Calculated properties

ordered Cs0.25Li0.75TaS3 in Im-3, No. 204 by TPSSh → computed E_gap 0.59 eV
C22H14N2 in P2_1/c, No. 14, at p = 1 GPa by HSE06+D3(BJ) → computed E_gap 2.78 eV
GeC in P3m1 by DFT-HSE06 → computed E_gap 2.74 eV
Mg2NiO4 in Cmmm, No. 65 by RS-DDH → computed E_gap 3.21 eV
C8H7BrO2 in P-1, No. 2, (001) plane strained biaxially by +2%, remaining dimensions unchanged by HSE06+D3(BJ) → computed E_gap 3.46 eV
TlGeBiI6 in P312, No. 149 by DFT-PBEsol → computed E_gap 1.45 eV
ordered Ba0.5Ca0.5Mg2Bi2 in Cmme, No. 67 by DFT-HSE06 → computed E_gap 0.40 eV
Zr3Rh2PdAlIn2 in Amm2, +1% biaxial strain in the (001) plane by DFT-HSE06 → computed E_gap 0.00 eV
CaAuZn in Pnma, No. 62 by DFT-HSE06 → computed E_gap 0.00 eV
Na3LaAs2 in P-3m1 by evGW0@r2SCAN → computed E_gap 1.50 eV
Rb2ReCl6 in Fm-3m by GW (G0W0 from r2SCAN) → computed E_gap 3.76 eV
LaCuS3 in R-3c, No. 167 by DFT-PBEsol → computed E_gap 0.00 eV